Computed values

| Crystal | System | Theory | Remark | Result |
|---|---|---|---|---|
| vacuum-separated Hf₀.₅Zr₀.₅O₂ (211) slab containing 5 cation planes and constructed from the antipolar orthorhombic structure (space group Pbca) | Miller indices referred to a 10.0 × 5.2 × 5.1 Å cell, alternating Hf and Zr planes, 4 O each replaced by 2 F per surface per 90 Å² cell | r²SCAN+rVV10 | the same calculation in HSE06 missed its lab check; the k-mesh can miss a band edge | IE from the bulk valence band edge (higher-E_vac face) 8.34 eV; ionisation energy from the bulk band edge (face with the lower vacuum level) 8.27 eV |
| free-standing (101) slab of tetragonal (P42/nmc) ZrO₂ with 6 cation layers | indices for (a, b, c) = (3.6, 3.6, 5.2) Å, 2 H₂O(ads) per 45 Å² on each side | one-shot HSE06 on r²SCAN+rVV10 orbitals and geometries | not checked against measurements; sensitive to the arrangement of H; the k-mesh can miss a band edge | mean IE of the two faces 7.69 eV; mean electron affinity of the two faces 1.78 eV; calculated band gap (counting any surface states) 5.90 eV |